DFT results

| compound | case | method | remark | lower limit of log10 of the uptake rate on bare Si over that on HfO2 (400 °C) | lower limit of log10 of the uptake rate on bare Si over that on HfO2 (500 °C) | lower limit of log10 of the uptake rate on bare Si over that on HfO2 (600 °C) | upper limit of log10 of the uptake rate on bare Si over that on HfO2 (400 °C) | upper limit of log10 of the uptake rate on bare Si over that on HfO2 (500 °C) | upper limit of log10 of the uptake rate on bare Si over that on HfO2 (600 °C) |
|---|---|---|---|---|---|---|---|---|---|
| bare buckled-dimer Si(100)-p(2×2) vs a-HfO2 (6.7 OH/nm²) | initial uptake of AsH3 with no inhibitor, gas-phase precursor at a pressure of 10 Pa | transition-state theory on optB88-vdW//r2SCAN+rVV10 (no better than guessing on published processes) | r2SCAN+rVV10 missed its lab check on sticking probabilities; first steps on ideal surfaces, not a film's selectivity; one patch of a glass that a learned potential made; the limits are for a further step that takes 1 s or no time; this approach missed its lab check on selectivity; uptake on HfO2 may be too low | 4.9 | 2.6 | 0.9 | 15.4 | 14.5 | 13.0 |